Relaxed structures from a DFT study of these cases:
- a Si vacancy with added H near the interface of pseudomorphic Si0.75Ge0.25 on Si(001)
- a Si vacancy near the interface of pseudomorphic Si0.75Ge0.25 on Si(001)

They can include metastable forms and reference structures, such as a clean host or a free molecule. Learned potentials proposed many of the starting structures, and made any amorphous part.

A periodic cell (Ge30HSi209, charge -1), relaxed in r2SCAN:
240
Lattice="12.174 0 0 0 12.174 0 0 0 32.9198" pbc="T T T"
Si 7.917 0.603 0.693
Si 11.568 1.856 0.699
Si 3.042 3.034 0.717
Si 6.686 4.29 0.697
Ge 10.35 5.479 0.722
Si 1.834 6.685 0.717
Si 5.475 7.926 0.714
Ge 9.127 9.136 0.722
Ge 0.633 10.31 0.698
Si 4.276 11.565 0.721
Ge 0.018 0.028 2.094
Si 3.668 1.217 2.084
Ge 7.317 2.448 2.091
Si 10.977 3.637 2.112
Si 2.414 4.851 2.072
Si 6.112 6.111 2.067
Si 9.759 7.312 2.13
Si 1.236 8.482 2.116
Si 4.863 9.739 2.096
Si 8.476 10.982 2.092
Si 7.92 6.713 3.45
Si 1.872 0.612 3.469
Si 5.475 1.804 3.468
Si 9.172 3.038 3.483
Si 0.611 4.275 3.472
Ge 4.256 5.498 3.451
Si 11.59 7.898 3.489
Si 3.045 9.137 3.476
Si 6.678 10.354 3.469
Ge 10.309 11.573 3.5
Si 6.095 0.008 4.841
Si 7.306 8.521 4.805
Si 10.973 9.717 4.836
Si 2.47 10.98 4.83
Si 9.734 1.253 4.896
Ge 1.224 2.431 4.878
Ge 4.877 3.629 4.891
Ge 8.542 4.883 4.867
Si 0.016 6.079 4.871
Si 3.619 7.322 4.853
Si 7.898 0.651 6.217
Si 1.834 6.683 6.244
Ge 5.488 7.888 6.215
Ge 9.147 9.078 6.223
Ge 0.616 10.383 6.226
Si 4.265 11.632 6.202
Si 11.551 1.824 6.279
Si 3.037 3.053 6.301
Si 6.717 4.256 6.276
Si 10.396 5.464 6.267
Si 3.678 1.236 7.641
Si 7.318 2.436 7.626
Si 10.98 3.645 7.646
Si 6.09 6.058 7.637
Si 9.73 7.241 7.644
Si 1.195 8.512 7.576
Ge 4.885 9.802 7.589
Ge 8.556 10.995 7.609
Si 0.01 0.034 7.669
Si 2.447 4.88 7.652
Si 1.849 0.655 9.014
Si 5.493 1.893 9.005
Si 9.148 3.024 8.989
Si 0.623 4.273 9.027
Si 4.287 5.439 9.018
Si 7.915 6.622 8.999
Ge 11.57 7.906 9.028
Ge 2.986 9.183 8.968
Si 6.717 10.388 8.976
Si 10.383 11.567 9.048
Ge 3.62 7.31 10.348
Ge 7.311 8.532 10.325
Ge 6.13 0.044 10.378
Si 9.75 1.215 10.381
Si 1.3 2.486 10.398
Si 8.457 4.782 10.371
Si 0.032 6.071 10.432
Si 10.934 9.736 10.441
Si 2.375 10.999 10.386
Si 4.992 3.694 10.451
Ge 10.286 5.492 11.735
Si 5.442 7.988 11.681
Si 7.967 0.619 11.8
Ge 11.618 1.812 11.757
Si 3.129 3.113 11.775
Si 1.847 6.677 11.815
Si 9.095 9.107 11.8
Si 0.598 10.335 11.779
Ge 4.223 11.608 11.767
Si 6.731 4.428 11.906
H 5.832 6.748 12.4
Si 7.367 2.493 13.07
Si 1.16 8.495 13.136
Si 3.646 1.278 13.155
Ge 11.041 3.694 13.19
Si 2.727 4.969 13.19
Si 9.416 7.212 13.161
Ge 4.835 9.725 13.18
Si 8.511 10.94 13.151
Si 0.015 12.136 13.168
Si 1.848 0.583 14.51
Ge 5.538 1.856 14.514
Si 9.133 3.068 14.526
Si 0.802 4.316 14.501
Si 7.43 6.48 14.484
Ge 11.394 7.881 14.476
Si 10.343 11.538 14.509
Si 4.677 5.64 14.59
Si 2.972 9.081 14.559
Si 6.707 10.324 14.556
Ge 9.727 1.213 15.898
Ge 1.257 2.437 15.9
Si 4.928 3.708 15.921
Si 8.452 4.865 15.884
Ge 0.011 6.07 15.906
Si 3.673 7.298 15.934
Si 7.248 8.437 15.867
Si 10.911 9.739 15.904
Si 2.424 10.939 15.895
Si 6.088 12.15 15.909
Si 10.297 5.462 17.25
Si 9.084 9.091 17.239
Si 7.884 0.583 17.295
Si 11.568 1.833 17.289
Si 3.101 3.071 17.278
Si 6.716 4.229 17.33
Si 1.848 6.708 17.297
Si 5.46 7.953 17.313
Si 0.587 10.344 17.253
Si 4.251 11.558 17.263
Si 3.666 1.221 18.628
Si 10.931 3.652 18.631
Si 2.439 4.873 18.645
Si 6.084 6.093 18.641
Si 9.731 7.295 18.621
Si 1.216 8.536 18.637
Si 8.503 10.923 18.628
Si 12.171 12.169 18.631
Si 7.307 2.405 18.675
Si 4.859 9.763 18.669
Si 1.829 0.611 19.986
Si 5.474 1.813 20.02
Si 9.132 3.028 20.018
Si 0.596 4.263 19.987
Si 4.263 5.482 20.009
Si 7.911 6.696 20.001
Si 11.559 7.911 19.987
Si 3.032 9.143 20.013
Si 6.692 10.351 20.019
Si 10.337 11.55 19.984
Si 1.21 2.435 21.35
Si 9.741 1.2 21.365
Si 4.866 3.651 21.367
Si 8.519 4.867 21.363
Si 12.17 6.088 21.354
Si 3.647 7.309 21.366
Si 7.302 8.518 21.369
Si 10.951 9.735 21.356
Si 2.43 10.968 21.369
Si 6.088 12.171 21.384
Si 7.917 0.607 22.735
Si 11.567 1.818 22.721
Si 3.035 3.044 22.719
Si 6.694 4.259 22.727
Si 10.347 5.478 22.721
Si 1.82 6.697 22.722
Si 5.475 7.912 22.728
Si 9.129 9.13 22.727
Si 0.602 10.35 22.722
Si 4.257 11.564 22.734
Si 12.173 -0.001 24.09
Si 3.648 1.221 24.087
Si 7.306 2.435 24.09
Si 10.956 3.649 24.081
Si 2.43 4.87 24.083
Si 6.085 6.086 24.088
Si 9.74 7.303 24.086
Si 1.214 8.524 24.084
Si 4.868 9.737 24.091
Si 8.523 10.954 24.094
Si 5.477 1.826 25.447
Si 9.133 3.043 25.449
Si 0.606 4.261 25.446
Si 4.258 5.476 25.445
Si 7.914 6.694 25.447
Si 11.564 7.913 25.448
Si 3.04 9.13 25.448
Si 1.825 0.61 25.45
Si 6.695 10.346 25.451
Si 10.348 11.566 25.454
Si 6.085 0 26.81
Si 9.74 1.22 26.816
Si 1.217 2.437 26.811
Si 4.869 3.652 26.808
Si 8.521 4.867 26.811
Si -0.001 6.087 26.81
Si 3.651 7.303 26.806
Si 7.307 8.52 26.81
Si 10.959 9.739 26.813
Si 2.437 10.958 26.81
Si 7.91 0.609 28.172
Si 11.568 1.83 28.176
Si 3.046 3.045 28.171
Si 6.694 4.258 28.172
Si 10.347 5.475 28.172
Si 1.828 6.697 28.17
Si 5.479 7.909 28.165
Si 9.132 9.132 28.173
Si 0.613 10.349 28.171
Si 4.261 11.566 28.174
Si 0.007 0.002 29.533
Si 3.654 1.221 29.537
Si 7.3 2.433 29.537
Si 10.958 3.655 29.542
Si 2.439 4.873 29.532
Si 6.082 6.084 29.531
Si 9.737 7.302 29.53
Si 1.224 8.524 29.532
Si 4.875 9.734 29.526
Si 8.524 10.96 29.535
Si 1.831 0.61 30.899
Si 5.476 1.828 30.906
Si 9.127 3.041 30.897
Si 0.618 4.265 30.896
Si 4.259 5.48 30.902
Si 7.906 6.697 30.888
Si 11.567 7.909 30.883
Si 3.057 9.125 30.894
Si 6.695 10.349 30.893
Si 10.354 11.574 30.891
Si 8.5 4.869 32.245
Si 7.281 8.516 32.25
Si 10.958 9.736 32.227
Si 2.478 10.96 32.247
Si 9.746 1.22 32.264
Si 1.224 2.439 32.26
Si 4.862 3.655 32.27
Si 0.024 6.099 32.252
Si 3.654 7.304 32.273
Si 6.09 12.172 32.262

A periodic cell (Ge30HSi209, charge -3), relaxed in r2SCAN:
240
Lattice="12.174 0 0 0 12.174 0 0 0 32.9198" pbc="T T T"
Si 7.917 0.601 0.691
Si 11.565 1.855 0.698
Si 3.041 3.032 0.715
Si 6.683 4.288 0.697
Ge 10.347 5.477 0.72
Si 1.831 6.682 0.716
Si 5.473 7.924 0.713
Ge 9.125 9.134 0.72
Ge 0.631 10.309 0.696
Si 4.274 11.563 0.72
Ge 0.015 0.026 2.094
Si 3.665 1.215 2.083
Ge 7.316 2.445 2.09
Si 10.974 3.636 2.111
Si 2.412 4.849 2.07
Si 6.109 6.108 2.065
Si 9.755 7.31 2.131
Si 1.232 8.478 2.115
Si 4.86 9.736 2.095
Si 8.474 10.98 2.092
Si 7.915 6.711 3.449
Si 1.871 0.609 3.469
Si 5.473 1.801 3.467
Si 9.17 3.036 3.484
Si 0.608 4.274 3.469
Ge 4.253 5.495 3.451
Si 11.586 7.895 3.489
Si 3.041 9.133 3.474
Si 6.676 10.351 3.469
Ge 10.305 11.571 3.503
Si 6.092 0.004 4.841
Si 7.302 8.517 4.805
Si 10.97 9.713 4.837
Si 2.467 10.973 4.829
Si 9.73 1.251 4.899
Ge 1.221 2.429 4.874
Ge 4.876 3.625 4.891
Ge 8.537 4.881 4.868
Si 0.013 6.075 4.869
Si 3.616 7.319 4.854
Si 7.894 0.65 6.22
Si 1.831 6.68 6.243
Ge 5.485 7.885 6.218
Ge 9.143 9.075 6.224
Ge 0.615 10.377 6.228
Si 4.262 11.623 6.2
Si 11.549 1.823 6.278
Si 3.035 3.048 6.298
Si 6.713 4.253 6.28
Si 10.393 5.462 6.266
Si 3.672 1.227 7.633
Si 7.312 2.434 7.633
Si 10.976 3.643 7.644
Si 2.446 4.874 7.648
Si 6.086 6.056 7.641
Si 9.726 7.237 7.643
Si 1.196 8.506 7.581
Ge 4.883 9.797 7.597
Ge 8.551 10.993 7.611
Si 0.007 0.031 7.668
Si 1.846 0.649 9.009
Si 5.479 1.884 9.004
Si 9.145 3.029 8.993
Si 0.621 4.27 9.02
Si 4.283 5.432 9.019
Si 7.913 6.619 9
Ge 11.565 7.904 9.026
Ge 2.988 9.17 8.98
Si 6.719 10.381 8.985
Si 10.379 11.568 9.048
Ge 7.316 8.524 10.334
Ge 6.127 0.041 10.381
Si 9.742 1.215 10.381
Si 1.29 2.479 10.392
Si 4.978 3.678 10.446
Si 8.445 4.784 10.38
Si 0.029 6.066 10.424
Ge 3.628 7.297 10.367
Si 10.937 9.739 10.439
Si 2.377 10.996 10.386
Ge 10.286 5.495 11.731
Si 5.456 7.971 11.701
Si 7.96 0.627 11.807
Ge 11.61 1.811 11.755
Si 3.108 3.109 11.773
Si 1.836 6.67 11.814
Si 9.11 9.11 11.801
Si 0.601 10.336 11.778
Ge 4.222 11.602 11.773
Si 6.702 4.433 11.893
H 5.858 6.743 12.432
Si 7.344 2.503 13.069
Si 1.19 8.503 13.135
Si 8.515 10.944 13.148
Si 3.635 1.276 13.152
Ge 11.005 3.686 13.188
Si 2.655 4.942 13.199
Si 9.486 7.233 13.173
Ge 4.847 9.72 13.186
Si 0.012 12.136 13.166
Si 1.843 0.579 14.51
Ge 5.522 1.863 14.515
Si 9.104 3.081 14.526
Si 0.757 4.297 14.49
Si 4.589 5.623 14.542
Si 7.528 6.527 14.463
Ge 11.438 7.901 14.471
Si 10.344 11.544 14.51
Si 2.991 9.077 14.564
Si 6.717 10.329 14.557
Ge 9.719 1.224 15.892
Ge 1.248 2.435 15.899
Si 4.9 3.726 15.905
Si 8.47 4.896 15.881
Ge 0.013 6.069 15.905
Si 3.659 7.274 15.926
Si 7.274 8.445 15.867
Si 10.921 9.746 15.905
Si 2.426 10.936 15.893
Si 6.087 12.156 15.904
Si 9.09 9.108 17.241
Si 7.882 0.591 17.292
Si 11.563 1.834 17.29
Si 3.101 3.064 17.271
Si 6.708 4.251 17.298
Si 10.307 5.455 17.257
Si 1.842 6.718 17.301
Si 5.464 7.938 17.285
Si 0.592 10.348 17.258
Si 4.253 11.557 17.259
Si 3.661 1.219 18.625
Si 10.941 3.654 18.64
Si 2.439 4.872 18.637
Si 6.083 6.095 18.63
Si 9.732 7.299 18.615
Si 1.207 8.536 18.644
Si 4.861 9.75 18.648
Si 8.509 10.933 18.63
Si 12.17 12.172 18.631
Si 7.301 2.424 18.652
Si 1.827 0.611 19.989
Si 5.476 1.818 20.007
Si 9.127 3.034 20.009
Si 0.606 4.259 19.991
Si 4.262 5.485 20
Si 7.911 6.696 19.993
Si 11.55 7.917 19.99
Si 3.035 9.141 20.005
Si 6.69 10.349 20.007
Si 10.341 11.557 19.99
Si 12.17 6.089 21.349
Si 9.74 1.208 21.361
Si 1.215 2.434 21.355
Si 4.866 3.653 21.36
Si 8.518 4.87 21.358
Si 3.647 7.308 21.361
Si 7.302 8.519 21.362
Si 10.947 9.737 21.36
Si 2.43 10.963 21.363
Si 6.088 12.172 21.372
Si 7.915 0.608 22.727
Si 11.565 1.823 22.719
Si 3.041 3.043 22.719
Si 6.693 4.261 22.722
Si 10.347 5.477 22.715
Si 1.82 6.699 22.717
Si 5.476 7.912 22.723
Si 9.124 9.133 22.726
Si 0.603 10.348 22.719
Si 4.258 11.565 22.726
Si 12.172 -0.001 24.084
Si 3.651 1.219 24.085
Si 7.305 2.435 24.084
Si 10.954 3.651 24.082
Si 2.43 4.87 24.078
Si 6.084 6.086 24.084
Si 9.738 7.302 24.081
Si 1.214 8.523 24.083
Si 4.867 9.738 24.084
Si 8.518 10.956 24.091
Si 1.825 0.609 25.446
Si 5.479 1.825 25.445
Si 9.13 3.043 25.447
Si 0.607 4.261 25.444
Si 4.257 5.477 25.442
Si 7.914 6.693 25.444
Si 11.563 7.913 25.446
Si 3.041 9.13 25.445
Si 6.692 10.347 25.449
Si 10.348 11.567 25.45
Si 6.084 -0.001 26.81
Si 9.739 1.219 26.81
Si 1.217 2.437 26.807
Si 4.868 3.651 26.804
Si 8.519 4.866 26.808
Si 12.172 6.086 26.806
Si 3.65 7.303 26.804
Si 7.306 8.519 26.806
Si 10.957 9.739 26.808
Si 2.435 10.958 26.806
Si 7.911 0.608 28.17
Si 11.567 1.829 28.172
Si 3.045 3.045 28.168
Si 6.692 4.258 28.17
Si 10.346 5.474 28.167
Si 1.827 6.697 28.167
Si 5.479 7.909 28.164
Si 9.131 9.131 28.17
Si 0.611 10.349 28.167
Si 4.258 11.566 28.173
Si 0.006 0.002 29.53
Si 3.652 1.221 29.535
Si 7.299 2.431 29.534
Si 10.957 3.653 29.54
Si 2.437 4.872 29.529
Si 6.08 6.083 29.53
Si 9.735 7.3 29.527
Si 1.222 8.524 29.531
Si 4.873 9.734 29.524
Si 8.523 10.958 29.534
Si 1.829 0.609 30.898
Si 5.475 1.827 30.903
Si 9.125 3.04 30.896
Si 0.617 4.264 30.894
Si 4.257 5.48 30.901
Si 7.905 6.696 30.887
Si 11.566 7.907 30.881
Si 3.054 9.125 30.892
Si 6.694 10.348 30.891
Si 10.353 11.573 30.89
Si 8.497 4.867 32.243
Si 0.022 6.096 32.249
Si 7.279 8.514 32.247
Si 10.956 9.734 32.224
Si 2.476 10.96 32.245
Si 9.744 1.219 32.262
Si 1.221 2.437 32.259
Si 4.86 3.653 32.268
Si 3.651 7.303 32.272
Si 6.089 12.17 32.261

A periodic cell (Ge30HSi209, charge -2, net moment 1 μB), relaxed in r2SCAN:
240
Lattice="12.174 0 0 0 12.174 0 0 0 32.9198" pbc="T T T"
Si 7.93 0.575 0.708
Si 11.575 1.834 0.711
Si 3.049 3.01 0.726
Si 6.69 4.263 0.707
Ge 10.351 5.451 0.735
Si 1.838 6.664 0.72
Si 5.48 7.903 0.717
Ge 9.132 9.112 0.727
Ge 0.64 10.29 0.704
Si 4.282 11.544 0.726
Ge 0.03 0.003 2.11
Si 3.676 1.189 2.098
Ge 7.321 2.416 2.107
Si 10.975 3.605 2.133
Si 2.417 4.828 2.076
Si 6.115 6.084 2.071
Si 9.759 7.286 2.141
Si 1.239 8.455 2.123
Si 4.869 9.713 2.1
Si 8.492 10.95 2.113
Si 1.889 0.574 3.49
Si 5.483 1.76 3.491
Si 9.173 2.987 3.512
Si 0.617 4.25 3.48
Ge 4.261 5.465 3.458
Si 7.921 6.677 3.46
Si 11.594 7.865 3.499
Si 3.055 9.097 3.48
Si 6.686 10.315 3.48
Ge 10.335 11.526 3.529
Si 7.306 8.48 4.818
Si 2.487 10.925 4.846
Si 9.731 1.188 4.931
Ge 1.237 2.406 4.882
Ge 4.885 3.594 4.901
Ge 8.543 4.843 4.881
Si 0.019 6.05 4.884
Si 3.63 7.285 4.866
Si 11.005 9.668 4.877
Si 6.101 12.128 4.869
Ge 5.496 7.838 6.241
Ge 9.148 9.043 6.23
Si 4.281 11.538 6.234
Si 7.897 0.56 6.271
Si 11.569 1.779 6.276
Si 3.05 3.017 6.315
Si 6.718 4.215 6.296
Si 10.393 5.437 6.278
Si 1.844 6.646 6.254
Ge 0.671 10.304 6.278
Si 3.662 1.159 7.616
Si 7.317 2.382 7.633
Si 10.996 3.606 7.632
Si 2.459 4.852 7.662
Si 6.096 6.012 7.671
Si 9.722 7.219 7.651
Si 1.281 8.437 7.665
Ge 4.904 9.717 7.669
Ge 8.52 10.885 7.697
Si 0.027 12.159 7.659
Si 1.86 0.575 9.017
Si 5.484 1.748 8.969
Si 9.169 2.973 8.972
Si 0.63 4.237 9.017
Si 7.905 6.64 9.03
Ge 11.568 7.89 9.012
Si 10.396 11.537 9.028
Si 4.28 5.425 9.053
Ge 3.103 9.011 9.141
Si 6.715 10.184 9.134
Si 4.856 3.54 10.331
Si 8.544 4.789 10.301
Si 9.752 1.175 10.367
Si 1.273 2.418 10.371
Si 0.025 6.056 10.391
Si 10.973 9.742 10.415
Si 2.415 10.921 10.402
Ge 6.132 12.111 10.394
Ge 7.209 8.309 10.639
Ge 3.861 7.163 10.678
Si 6.742 4.084 11.592
Ge 11.595 1.79 11.747
Ge 10.311 5.516 11.742
Si 7.968 0.584 11.778
Si 3.06 3.02 11.773
Si 1.806 6.648 11.786
Si 9.152 9.15 11.762
Si 0.619 10.325 11.781
Ge 4.263 11.463 11.803
H 6.341 5.266 12.412
Si 5.658 7.369 12.577
Si 3.633 1.185 13.145
Si 7.336 2.406 13.102
Si 9.696 7.364 13.146
Si 1.252 8.512 13.132
Ge 10.951 3.665 13.164
Si 2.441 4.862 13.153
Si 8.535 10.949 13.156
Si 0.013 12.131 13.162
Ge 4.921 9.589 13.28
Si 4.307 5.754 14.283
Si 7.7 6.902 14.283
Si 1.821 0.601 14.514
Ge 5.462 1.904 14.504
Si 9.062 3.132 14.506
Si 0.633 4.277 14.512
Ge 11.552 7.97 14.505
Si 10.342 11.59 14.511
Si 2.985 9.159 14.594
Si 6.723 10.439 14.585
Si 4.876 3.884 15.74
Si 8.385 5.041 15.725
Si 6.073 0.07 15.922
Ge 9.702 1.279 15.886
Ge 1.221 2.454 15.902
Ge 0.001 6.099 15.913
Si 3.614 7.329 15.894
Si 7.314 8.586 15.886
Si 10.936 9.803 15.916
Si 2.404 10.995 15.916
Si 3.107 3.159 17.19
Si 6.67 4.355 17.188
Si 10.235 5.53 17.184
Si 5.464 7.968 17.225
Si 7.874 0.657 17.295
Si 11.542 1.874 17.293
Si 1.834 6.738 17.301
Si 9.119 9.177 17.271
Si 0.583 10.403 17.279
Si 4.243 11.612 17.258
Si 12.151 0.049 18.643
Si 3.662 1.306 18.577
Si 7.278 2.523 18.589
Si 10.895 3.723 18.589
Si 2.434 4.905 18.628
Si 6.071 6.147 18.599
Si 9.722 7.339 18.611
Si 1.202 8.57 18.633
Si 4.856 9.779 18.613
Si 8.504 10.999 18.636
Si 1.83 0.678 19.958
Si 5.472 1.884 19.969
Si 9.101 3.094 19.976
Si 0.575 4.308 19.954
Si 4.259 5.523 19.982
Si 7.895 6.738 19.977
Si 11.548 7.944 19.981
Si 3.035 9.177 19.985
Si 6.677 10.384 19.988
Si 10.329 11.605 20
Si 6.077 0.048 21.335
Si 9.716 1.263 21.345
Si 1.191 2.483 21.33
Si 4.86 3.696 21.347
Si 8.505 4.913 21.346
Si 12.166 6.122 21.343
Si 3.644 7.345 21.346
Si 7.291 8.557 21.349
Si 10.94 9.769 21.348
Si 2.432 11.015 21.331
Si 7.9 0.64 22.71
Si 11.551 1.859 22.704
Si 3.025 3.083 22.698
Si 6.687 4.291 22.714
Si 10.34 5.507 22.707
Si 1.82 6.726 22.708
Si 5.47 7.943 22.713
Si 9.119 9.158 22.715
Si 0.604 10.385 22.696
Si 4.255 11.606 22.704
Si 12.162 0.028 24.067
Si 3.638 1.252 24.066
Si 7.295 2.461 24.077
Si 10.948 3.68 24.074
Si 2.426 4.899 24.073
Si 6.08 6.114 24.078
Si 9.733 7.328 24.075
Si 1.212 8.555 24.066
Si 4.863 9.772 24.069
Si 8.512 10.985 24.075
Si 1.818 0.63 25.433
Si 5.468 1.846 25.435
Si 9.126 3.059 25.439
Si 0.604 4.281 25.438
Si 4.256 5.496 25.438
Si 7.911 6.711 25.44
Si 11.564 7.934 25.435
Si 3.04 9.153 25.433
Si 6.689 10.367 25.438
Si 10.343 11.585 25.437
Si 6.079 0.016 26.801
Si 9.736 1.232 26.806
Si 1.214 2.452 26.803
Si 4.865 3.666 26.803
Si 8.517 4.88 26.805
Si 12.171 6.104 26.802
Si 3.648 7.322 26.797
Si 7.303 8.536 26.801
Si 10.954 9.755 26.801
Si 2.43 10.975 26.799
Si 7.909 0.614 28.165
Si 11.567 1.835 28.17
Si 3.045 3.05 28.168
Si 6.693 4.262 28.169
Si 10.347 5.48 28.166
Si 1.828 6.704 28.165
Si 5.479 7.915 28.161
Si 9.131 9.138 28.167
Si 0.61 10.355 28.164
Si 4.258 11.572 28.168
Si 0.006 0.004 29.53
Si 3.655 1.222 29.537
Si 7.302 2.433 29.536
Si 10.958 3.655 29.54
Si 2.438 4.875 29.53
Si 6.081 6.085 29.53
Si 9.735 7.302 29.527
Si 1.222 8.527 29.53
Si 4.873 9.738 29.523
Si 8.523 10.962 29.532
Si 1.833 0.602 30.9
Si 5.482 1.818 30.909
Si 9.131 3.032 30.9
Si 0.62 4.256 30.898
Si 4.262 5.471 30.904
Si 7.908 6.687 30.89
Si 11.568 7.899 30.885
Si 3.058 9.118 30.893
Si 6.697 10.341 30.893
Si 10.356 11.566 30.892
Si 10.96 9.725 32.23
Si 2.48 10.95 32.25
Si 9.751 1.207 32.272
Si 1.226 2.426 32.267
Si 4.864 3.641 32.275
Si 8.501 4.854 32.251
Si 0.022 6.083 32.257
Si 3.655 7.293 32.274
Si 7.283 8.504 32.251
Si 6.098 12.158 32.27
